Simulation summary

Sc$_{4}$Rh$_{3}$Cu (space group P4/mmm), neutral interstitial N atom (N$_{\mathrm{i}}$), 32 atoms per supercell by r2SCAN+SOC → DOS within ~0.4 eV of E$_{F}$ 0.422 states/eV per atom
SrAgBi (space group F$\bar{4}$3m) by r2SCAN → bulk modulus K 43 GPa
Ti2MnIr2CoAl2 (space group P-4m2), Fe substituting for Mn, 1 in 4 by PBEsol → energy of substitution -0.36 eV
KAgReBr6 (space group P312) by PBEsol → maximum local spin moment 2.078 μB